[r²SCAN] Fe7Rh (Im-3m), neutral Fe-on-Rh antisite, 32-atom cell: density of electronic states g(E) within roughly 0.4 eV on either side of the Fermi level = 0.665 states/eV per atom, spin polarization around the Fermi energy = -59.76 %, total spin moment per cell = 81.9 μ_B, highest spin moment of any atom = 2.960 μ_B
[HSE] Ti2ZnN (P63/mmc): density of electronic states g(E) within roughly 0.4 eV on either side of the Fermi level = 0.344 states/eV per atom
[vdW-DF] orthorhombic CaYRh4Ge4 (#65): density of electronic states g(E) within roughly 0.4 eV on either side of the Fermi level = 0.463 states/eV per atom
[GGA-PBEsol] rhombohedral Ir3S8 (#148): density of electronic states g(E) within roughly 0.4 eV on either side of the Fermi level = 0.270 states/eV per atom
[DFT-LDA] Pb2HgSnTe2Se2 (P2/m): density of electronic states g(E) within roughly 0.4 eV on either side of the Fermi level = 0.274 states/eV per atom
[GGA-PBEsol] trigonal YHfB4 (#164), point defect Ti_{Hf}, 1 in 9: density of electronic states g(E) within roughly 0.4 eV on either side of the Fermi level = 0.230 states/eV per atom
[GGA-PBEsol] tetragonal V6MoRu (#123), point defect Mn_{V} (site 1 of 3), 1 in 24: density of electronic states g(E) within roughly 0.4 eV on either side of the Fermi level = 0.888 states/eV per atom
[r²SCAN] orthorhombic ZrTaNi4Si4 (#65): density of electronic states g(E) within roughly 0.4 eV on either side of the Fermi level = 0.546 states/eV per atom, enthalpy of mixing ΔH_mix from the I4/mmm end members TaNi2Si2 and ZrNi2Si2 = 8.215 meV per atom
[DFT-LDA] MoMnGaN (P-3m1), neutral Mn-on-Ga antisite, 32-atom cell: density of electronic states g(E) within roughly 0.4 eV on either side of the Fermi level = 0.642 states/eV per atom, spin polarization around the Fermi energy = -23.49 %, total spin moment per cell = 18.21 μ_B, highest spin moment of any atom = 3.495 μ_B
[GGA-PBEsol] rhombohedral HfCoNiSi3 (#160), point defect Al_{Ni}, 1 in 4: density of electronic states g(E) within roughly 0.4 eV on either side of the Fermi level = 0.431 states/eV per atom
[mBEEF] tetragonal Cu15In4 (#123): density of electronic states g(E) within roughly 0.4 eV on either side of the Fermi level = 0.299 states/eV per atom
[r²SCAN] LaRhZn11 (P-1), neutral Zn vacancy (next to 2 La, 1 Rh and 9 Zn), 26-atom cell: density of electronic states g(E) within roughly 0.4 eV on either side of the Fermi level = 0.384 states/eV per atom
[rSCAN] monoclinic CoNiPtSi3 (#6): density of electronic states g(E) within roughly 0.4 eV on either side of the Fermi level = 0.244 states/eV per atom
[HSE] tetragonal W2MoAl (#131), point defect In_{Al}, 1 in 8: density of electronic states g(E) within roughly 0.4 eV on either side of the Fermi level = 0.335 states/eV per atom
[mBEEF] TmAgSe2 (P212121): density of electronic states g(E) within roughly 0.4 eV on either side of the Fermi level = 0.742 states/eV per atom, spin polarization around the Fermi energy = -56.37 %, highest spin moment of any atom = 1.707 μ_B
[DFT-LDA] tetragonal Pt2Co2SiGe (#99): density of electronic states g(E) within roughly 0.4 eV on either side of the Fermi level = 0.903 states/eV per atom, highest spin moment of any atom = 0.000 μ_B, spin polarization around the Fermi energy = -16.03 %
[HSE12s] trigonal AuCu7Sn8 (#164): density of electronic states g(E) within roughly 0.4 eV on either side of the Fermi level = 0.280 states/eV per atom
[SG4] orthorhombic Nb3Ta (#69): density of electronic states g(E) within roughly 0.4 eV on either side of the Fermi level = 1.385 states/eV per atom
[r²SCAN] hexagonal Nb4GeC2Sb (#187): density of electronic states g(E) within roughly 0.4 eV on either side of the Fermi level = 0.436 states/eV per atom
[GGA-PBEsol] Ca6In2O (Fm-3m), C substituting for O, 1 in 4 (remark: doubtful): density of electronic states g(E) within roughly 0.4 eV on either side of the Fermi level = 0.775 states/eV per atom
[AM05] orthorhombic La2Rh2Au (#65): density of electronic states g(E) within roughly 0.4 eV on either side of the Fermi level = 0.628 states/eV per atom
[optB88-vdW] tetragonal TaSiTe (#129): density of electronic states g(E) within roughly 0.4 eV on either side of the Fermi level = 0.437 states/eV per atom
[GGA-PBEsol] cubic ScIrCoGa (#216), point defect La_{Sc}, 1 in 8: density of electronic states g(E) within roughly 0.4 eV on either side of the Fermi level = 0.400 states/eV per atom
[BLYP] Pt3In (C2/m), neutral H interstitial, 32-atom cell: density of electronic states g(E) within roughly 0.4 eV on either side of the Fermi level = 0.567 states/eV per atom
[r²SCAN] orthorhombic Mo5RuAgAl (#25), point defect V_{Ag}^0, 32-atom cell (remark: doubtful: the average over energy may be far from the value at the Fermi level itself, and can even change the other way): density of electronic states g(E) within roughly 0.4 eV on either side of the Fermi level = 0.614 states/eV per atom
[AM05] L21 MnCo2Si, point defect Al_{Co}, 1 in 16: density of electronic states g(E) within roughly 0.4 eV on either side of the Fermi level = 0.423 states/eV per atom, spin polarization around the Fermi energy = 33.45 %, total spin moment per cell = 39.99 μ_B, highest spin moment of any atom = 2.994 μ_B
[GGA-PBEsol] tetragonal NbMnPd14 (#123), point defect In_{Pd} (site 1 of 5), 1 in 28: density of electronic states g(E) within roughly 0.4 eV on either side of the Fermi level = 0.961 states/eV per atom, spin polarization around the Fermi energy = 0.18 %, total spin moment per cell = 8.582 μ_B, highest spin moment of any atom = 3.860 μ_B
[LDA (VWN)] tetragonal RuCoAl2 (#123): density of electronic states g(E) within roughly 0.4 eV on either side of the Fermi level = 0.713 states/eV per atom
[rev-vdW-DF2] hexagonal Ti4InBiN2 (#187), point defect Bi_{Ti}^0 (site 2 of 2), 32-atom cell: density of electronic states g(E) within roughly 0.4 eV on either side of the Fermi level = 0.627 states/eV per atom
[r²SCAN+SOC] SrTiPt2Al (I-4m2), Ge substituting for Al, 1 in 5: density of electronic states g(E) within roughly 0.4 eV on either side of the Fermi level = 0.786 states/eV per atom
[GGA-PBEsol] In2PSb (P-1), Te substituting for P (6-fold site), 1 in 9: density of electronic states g(E) within roughly 0.4 eV on either side of the Fermi level = 0.343 states/eV per atom
[GGA-PBEsol] tetragonal Sc8TeS3 (#107): density of electronic states g(E) within roughly 0.4 eV on either side of the Fermi level = 0.885 states/eV per atom